{"formula": "bare monoclinic HfO2(-111)", "case": "surface Hf atom (bonded to 6 O, and to N of the adsorbate; 0.9 Å below the adsorbate-free surface's top heavy atom; one of 3 alike) beside the adsorbed product of the step HfCp(NMe2)3 → Hf(C5H5)(NMe2)2* + NMe2*, coverage 0.76 per nm²", "xc": "HSE06 ΔSCF on r2SCAN+rVV10 geometries", "remark": "its lab check passed, but had no case like this; its calibration, in a metal, may not carry over; the product may have lower forms; less sure for a transition metal in a compound", "core-level Hf 4f7/2 binding energy (from the vacuum level of the adsorbate-free surface, calibrated to one measured line) [eV]": 21.45}